## RuAl(110) with 6.0 Cl per nm² on its terrace, etch step *RuCl3 + *Cl → RuCl4(g) (the Ru is an adatom, and takes Cl from the terrace), 1.00 nm² surface cell
rev-vdW-DF2//r2SCAN+rVV10 results
remark: not checked against measurements; a structure isn't fully relaxed; its electronic state is in doubt; r2SCAN+rVV10's magnetism here may be an artefact; the open-shell product is less sure
reaction energy with the separated products as the final state: 4.73 eV
ΔE$_{des}$ of the gaseous product: 4.68 eV

## the reaction Cu(P(CH3)3)(Cp)* → Cu(P(CH3)3)* + (Cp)* on Al/Cu-terminated θ-CuAl2(101)
RPBE//rev-vdW-DF2 results
remark: this method puts whole depositions too far uphill; a bond is so stretched that an adsorbate may be little more than its pieces
reaction energy for separately adsorbed reactants and products: -0.85 eV